Calculations on a sheet of CaTlI3 (space group P21/m) (3 layers) with HSE yield an E_vac − E_VBM of 6.38 eV.
Calculations on the (010) surface of KZrSe2F (space group P21/m) (7.7 Å film) with HSE yield an E_vac − E_VBM of 5.91 eV.
With r²SCAN+D3(BJ)-ATM, we obtain for a (100)-oriented surface of ordered Mg₀.₄Zn₀.₆Se (space group I4̄m2) (4.1-Å-thick slab) an E_vac − E_VBM of 6.32 eV.
With GGA-PBEsol, we obtain for a (010)-oriented surface of Fr₂Tl₃I₅ (space group C2/m) (5.1-Å-thick slab) an E_vac − E_VBM of 5.04 eV.
With sX-LDA, we obtain for the (001) surface of YbBr2 (space group Pnnm) (10.6 Å film) (remark: 4f levels left out) an E_vac − E_VBM of 7.29 eV.
Calculations on a (112̄0)-oriented surface of KPrO₂ (space group R3̄m) (3.6-Å-thick slab) with HSE yield an E_vac − E_VBM of 2.60 eV.
With GGA-PBEsol, we obtain for a (110)-oriented surface of Hg₂InSe (space group C2/m) (7.8-Å-thick slab) an E_vac − E_VBM of 4.71 eV.
With r²SCAN, we obtain for a (100)-oriented surface of In₂AlN₂As (space group Imm2) (5.5-Å-thick slab) an E_vac − E_VBM of 5.31 eV.
Calculations on a two-dimensional structure of InSiS₃ (space group P3̄1m) (layer number N = 1) with r²SCAN+D3(BJ) yield an E_vac − E_VBM of 6.59 eV.
With GGA-PBEsol, we obtain for a (100)-oriented surface of K₃H₂F (space group Immm) (7.7-Å-thick slab) an E_vac − E_VBM of 3.47 eV.
Calculations on a (112̄0)-oriented surface of Ga₄BP₅ (space group R3m) (5.6-Å-thick slab) with LDA yield an E_vac − E_VBM of 5.18 eV.
With r²SCAN+D3(BJ), we obtain for a (110)-oriented surface of ordered Mg₀.₅Hg₀.₅Te (space group I4̄2d) (11.4-Å-thick slab) an E_vac − E_VBM of 5.57 eV.
Calculations on a (112̄0)-oriented surface of Ge₄S₂SeTe (space group R3m) (3.9-Å-thick slab) with r²SCAN yield an E_vac − E_VBM of 5.13 eV.
With HSE, we obtain for a (100)-oriented surface of InB₄Sb₅ (space group Imm2) (3.7-Å-thick slab) (remark: doubtful: this k-mesh is coarse for a metal) an E_vac − E_VBM of 5.34 eV.
Calculations on a (010)-oriented surface of BaAgBiTe₃ (space group P2₁/m) (9.0-Å-thick slab) with HISS yield an E_vac − E_VBM of 5.33 eV.
Calculations on a (010)-oriented surface of tristrontium diarsenide (Sr₃As₂) (space group Immm) (6.0-Å-thick slab) with sX-LDA yield an E_vac − E_VBM of 3.25 eV.
Calculations on a (111)-oriented surface of Ba₂MgH₆ (space group Fm3̄m) (4.6-Å-thick slab) with r²SCAN yield an E_vac − E_VBM of 4.12 eV.
Calculations on the (100) surface of SrRuPF (space group P4/nmm) (4.0 Å film) with HSE yield an E_vac − E_VBM of 4.18 eV.
Calculations on a (010)-oriented surface of Pb₅S₂SeTe₂ (space group C2/m) (8.7-Å-thick slab) with LDA yield an E_vac − E_VBM of 4.76 eV.
Calculations on a sheet of TeS2 (space group C2) (1 layer) with TASK yield an E_vac − E_VBM of 5.83 eV.
Calculations on a (112̄0)-oriented surface of K₅AuP₂ (space group R3̄m) (11.1-Å-thick slab) with HISS+SOC yield an E_vac − E_VBM of 2.44 eV.
Calculations on a (101̄0)-oriented surface of AlSiO₃ (space group P3̄1m) (4.1-Å-thick slab) with r²SCAN yield an E_vac − E_VBM of 5.88 eV.
Calculations on a (010)-oriented surface of In₂GaP₂As (space group Cm) (6.1-Å-thick slab) with GGA-PBEsol yield an E_vac − E_VBM of 5.12 eV.
Calculations on a two-dimensional structure of ScInS₃ (space group P2₁/m) (2 layers thick) with vdW-DF2 yield an E_vac − E_VBM of 6.75 eV.